DFT results

VPbO2 in R-3m, spins up-up-down-down
functional: HSE
remark: doubtful
energy relative to the ferromagnetically initialized solution: -50.01 meV per V atom